| Formula | Symmetry | Theory | Result |
|---|---|---|---|
| LaCeN2I | P21/m | r²SCAN+rVV10 | La 5d orbital occupancy per atom 1.6; mean energy of the filled lanthanum 5d states measured from the valence band edge -2.17 eV; La 4f orbital occupancy per atom 0.2; mean energy of the filled lanthanum 4f states measured from the valence band edge -1.16 eV; Ce 5d orbital occupancy per atom 1.9; mean energy of the filled cerium 5d states measured from the valence band edge -2.40 eV |
| LiSr2CuAs2 | P-6m2 | DFT-r2SCAN | Cu 3d orbital occupancy per atom 9.8; mean energy of the filled copper 3d states measured from the valence band edge -2.92 eV; As 4s orbital occupancy per atom 1.7; mean energy of the filled arsenic 4s states measured from the valence band edge -10.47 eV; As 4p orbital occupancy per atom 4.8; mean energy of the filled arsenic 4p states measured from the valence band edge -2.28 eV |